Formula, System, Functional, Remark, Result
bare Mo(110), "reaction Ti(NMe2)4 → Ti(NMe2)3* + NMe2* (Ti(NMe2)4 = tetrakis(dimethylamido)titanium), 1.12 nm² cell, gas at 10 Pa", transition-state theory on rev-vdW-DF2//r2SCAN+rVV10, "this method missed its lab check on sticking probabilities; the product can fall back, so it assumes a further step that takes 1 s; with estimated vibrations", "log10 of the net rate per site in s⁻¹, ignoring competing reactions (150 °C) -3.5; log10 of the net rate per site in s⁻¹, ignoring competing reactions (250 °C) -2.9; log10 of the net rate per site in s⁻¹, ignoring competing reactions (350 °C) -2.5; log10 of the net rate per site in s⁻¹, ignoring competing reactions (450 °C) -2.2"
amorphous SiO2 with 4.1 OH per nm², "reaction [C2H3O2]* + HfI4 → I* + [C2H3O2]HfI3 at a full inhibitor layer of acetic acid (bound by AcOH + OH* → C2H3O2* + H2O; 3.4 per nm²), 1.45 nm² cell, gas at 10 Pa", transition-state theory on HSE06-D3(BJ)//r2SCAN+rVV10, not checked against measurements; one patch of a glass that a learned potential made; the slab has a lower form; with estimated vibrations, "log10 of the net rate per site in s⁻¹, ignoring competing reactions (150 °C) -12.2; log10 of the net rate per site in s⁻¹, ignoring competing reactions (250 °C) -7.3; log10 of the net rate per site in s⁻¹, ignoring competing reactions (350 °C) -4.5"
a-Si3N4 with an areal density of 4.3 per nm² for NH2 and 4.3 per nm² for NH, "reaction [CO2]H* + RuO4 → [CO2]ORuO2(OH)* at a full inhibitor layer of HCOOH (bound by HCOOH + NH2* → CHO2* + NH3; 4.3 per nm²), surface cell area 1.16 nm², p = 10 Pa", transition-state theory on optB88-vdW//r2SCAN+rVV10, not checked against measurements; its edge-sharing tetrahedra may be unusually reactive; one patch of a glass that a learned potential made; the slab has a lower form; with estimated vibrations, "log10 of the net rate per site in s⁻¹, ignoring competing reactions (150 °C) -2.4; log10 of the net rate per site in s⁻¹, ignoring competing reactions (250 °C) -2.0; log10 of the net rate per site in s⁻¹, ignoring competing reactions (350 °C) -1.7"
bare Ru(0001) surface, "reaction RuO4 → RuO3* + O* at a full inhibitor layer of pivalic acid (bound by tBuCOOH → C5H9O2* + ½ H2; 3.8 per nm²), surface cell area 1.57 nm², p = 10 Pa", transition-state theory on rev-vdW-DF2//r2SCAN+rVV10, "not checked against measurements; from a constrained structure, not a true saddle; its electronic state is in doubt; the inhibitors move aside, over an unknown barrier; with estimated vibrations", "log10 of the net rate per site in s⁻¹, ignoring competing reactions (150 °C) 4.3; log10 of the net rate per site in s⁻¹, ignoring competing reactions (250 °C) 4.3; log10 of the net rate per site in s⁻¹, ignoring competing reactions (350 °C) 4.2"
a-Al2O3 (7.2 OH/nm²), "reaction C2H5O* + H2O → EtOH + OH* at a full inhibitor layer of ethanol (bound by EtOH + OH* → C2H5O* + H2O; 5.4 per nm²), surface cell area 1.11 nm², p = 10 Pa", transition-state theory on r2SCAN+rVV10, this method missed its lab check on layers' densities and losses; one patch of a glass that a learned potential made; the loss may only thin the layer; the reference surface relaxed to a lower form; the slab has a lower form, "log10 of the net rate per site in s⁻¹, ignoring competing reactions (150 °C) 1.3; log10 of the net rate per site in s⁻¹, ignoring competing reactions (250 °C) 1.2; log10 of the net rate per site in s⁻¹, ignoring competing reactions (350 °C) 1.1; log10 of the net rate per site in s⁻¹, ignoring competing reactions (450 °C) 1.1"
bare Cu(111) surface, "reaction RuO4 → RuO3* + O* at a full inhibitor layer of trichloro(propyl)silane (bound by Si(nPr)Cl3 → SiC3H7Cl2* + Cl*; 2.0 per nm²), less one molecule per cell,, surface cell area 1.48 nm², p = 10 Pa", transition-state theory on optB88-vdW//r2SCAN+rVV10, "not checked against measurements; its electronic state is in doubt; the inhibitors move aside, over an unknown barrier; the product can fall back, so it assumes a further step that takes 1 s; with estimated vibrations", "log10 of the net rate per site in s⁻¹, ignoring competing reactions (150 °C) -6.0; log10 of the net rate per site in s⁻¹, ignoring competing reactions (250 °C) -4.7; log10 of the net rate per site in s⁻¹, ignoring competing reactions (350 °C) -3.8"
a-HfO2 (6.7 OH/nm²), "reaction O-H* + Ru(EtCp)2 → O-Ru(EtCp)* + EtCpH (Ru(EtCp)2 = bis(ethylcyclopentadienyl)ruthenium) at a full inhibitor layer of ethanol (bound by EtOH + OH* → C2H5O* + H2O; 5.9 per nm²), less one molecule per cell,, surface cell area 1.19 nm², p = 10 Pa", transition-state theory on rev-vdW-DF2//r2SCAN+rVV10, not checked against measurements; an unconfirmed saddle; one patch of a glass that a learned potential made; with estimated vibrations, "log10 of the net rate per site in s⁻¹, ignoring competing reactions (150 °C) -26.8; log10 of the net rate per site in s⁻¹, ignoring competing reactions (250 °C) -21.2; log10 of the net rate per site in s⁻¹, ignoring competing reactions (350 °C) -17.8"
a-TiO2 (4.1 OH/nm²), "reaction Ru(tmm)(CO)3 → Ru(tmm)(CO)2* + CO (Ru(tmm)(CO)3 = tricarbonyl(trimethylenemethane)ruthenium) at a full inhibitor layer of acetic acid (bound by AcOH + OH* → C2H3O2* + H2O; 4.1 per nm²), less one molecule per cell,, surface cell area 1.46 nm², p = 10 Pa", transition-state theory on ωB97M-V//r2SCAN+rVV10, "not checked against measurements; from a constrained structure, not a true saddle; its electronic state is in doubt; one patch of a glass that a learned potential made; with estimated vibrations", "log10 of the net rate per site in s⁻¹, ignoring competing reactions (150 °C) -13.1; log10 of the net rate per site in s⁻¹, ignoring competing reactions (250 °C) -10.8; log10 of the net rate per site in s⁻¹, ignoring competing reactions (350 °C) -9.2"